Calculated properties

At the r2SCAN+rVV10 level, the reaction N-H* + SiMe4 → N-SiMe3* + CH4 (first ligand exchange) on β-Si₃N₄(0001) (NH₂: 6.0/nm², NH: 6.0/nm²) (1.50 nm² cell) shows a TS bond length of the new H-C bond of 1.66 Å, a TS bond length of the new Si-N bond of 1.88 Å, a saddle-point distance R(N···H) of the bond broken in the reaction of 1.13 Å, a saddle-point distance R(Si···C) of the bond broken in the reaction of 2.42 Å and a lower bound for the imaginary frequency ν‡ at the saddle point of 631 cm⁻¹.